Computed values

Formula & Theory & Shortest C–Mo bond length between adsorbate and surface [Å] & Shortest O–Mo bond length between adsorbate and surface [Å] & Longest intra-adsorbate C-C bond length [Å] & C–H bond distance in the adsorbate [Å] & C–O bond distance in the adsorbate [Å] \\
\hline
CH2C(C)O adsorbed on Mo(111) & rev-vdW-DF2 & 2.17 & 2.12 & 1.46 & 1.09 & 1.38 \\